DFT results

Formula, Symmetry, Case, Method, Calculated band-gap energy [eV], lab value
trigonal Sr2In2AlPb, P3m1, +3.6% [1-100] uniaxial strain, PBEsol, 0.00, -
trigonal CdAl2HfO6, P-3m1, ε_biax = +3% in the (0001) plane, PBE, 1.83, -
SnO, Pmn21, -, GW (G0W0@LDA), 2.27, SnO (P4/nmm): band gap 0.7 eV
monoclinic GeO2, Cc, -, PBE, 3.33, "GeO2 (rutile, P42/mnm): optical gap 5.35 eV (direct-allowed transition)"